r2SCAN+rVV10 gives the removal of one surface atom as SiH(g) on asymmetric-dimer Si0.5Ge0.5(100)-p(2×2) dosed from the pristine state to 6.5 adsorbed H per nm² (1.23 nm² supercell) (remark: not checked against measurements; an upper bound; one random arrangement of the alloy) a removal energy (at the easiest site found, with any ligands taken from the surface) of 6.34 eV.

r2SCAN+rVV10 gives the reaction Hf-O + CH3OH → Hf-OCH3 + H-O of one molecule with one Hf-O bond in amorphous HfSiO4 (at one 1.87 Å bond picked for a low product, with the attacked Hf bonded to 6 O, and the leaving O to 2 Hf at an angle of 149° to the bond) (remark: a learned potential made the glass; other bonds change too) a zero-point correction to the energy of the molecule beside the bond before it reacts (relative to the free gas and the empty glass) of 0.14 eV.

ωB97M-V/SMD//B3LYP-D4 gives aq. H2O2 oxidation of SiF3-Ge(GeH3)3 (Si-Ge bond, SiGe cluster model) (3 extra explicit H2O, [etchant] = 1 M, multistep oxidation pathway) (remark: this method missed its lab check; ωB97M-V's barriers for Ge and SiGe are far above those from measured etch rates) a gas-phase electronic part of the Gibbs energy barrier at 25 °C of -13.8 kJ/mol, a continuum solvation part of the Gibbs energy barrier at 25 °C of 22.0 kJ/mol, a zero-point part of the Gibbs energy barrier at 25 °C of 1.5 kJ/mol, a thermal enthalpy part of the Gibbs energy barrier at 25 °C of -2.7 kJ/mol and an entropic (-TΔS) part of the Gibbs energy barrier at 25 °C of 60.8 kJ/mol.

HSE06-D3(BJ)//r2SCAN+rVV10 with a ωB97M-V cluster correction gives the etch step (*N)2SiF2 + HCl(g) + NH3(g) → (*N)SiClF2 + *NH + NH3(g) (HCl breaking the Si-N back bond, with NH3 as the proton's relay; once the site has reacted with 1 HF; the site also has a dative bond to *NH2) on NH2/NH-terminated β-Si3N4(0001) (6.0 NH2/nm², 6.0 NH/nm²) (cell area 1.50 nm²) (remark: not checked against measurements; a proton is already shared or passed in the adsorbed state) a co-adsorption energy of both molecules before reaction (negative if bound) of -1.56 eV.